Formula, System, Theory, Remark, Result
near-interfacial H_i defect in an a-Al2O3/a-Si3N4 stack, "depth of 2.3 Å in amorphous Si3N4 from interface 2, 1 N neighbor(s) in charge state +1, 1 Al and 1 Si neighbor(s) in charge state -1", TASK, "one site in one model; a metastable level in HSE06; the H stays a proton, with its electrons on the stack's own atoms; the same calculation in HSE06 missed its lab check", Fermi level above the amorphous Si3N4 VBM at which charge states +1 and 0 have equal formation energy 3.42 eV
interstitial oxygen near the interface of SiO2 on Si3N4, "distance to interface 2 = 0.5 Å, in a-SiO2, CN(Si) = 2 at q = +2, CN(Si) = 2 at q = -2", HSE, one site in one model; includes a wider rearrangement of the stack; the defect moves or rebonds away from this site; not converged with the cell's size; this method missed its lab check, Fermi level above the amorphous Si3N4 VBM at which charge states +2 and +1 have equal formation energy 0.17 eV; (+2/+1) charge transition level below the CBM of amorphous Si3N4 4.28 eV; Fermi level above the amorphous SiO2 VBM at which charge states +2 and +1 have equal formation energy 2.50 eV; (+2/+1) charge transition level below the CBM of amorphous SiO2 4.97 eV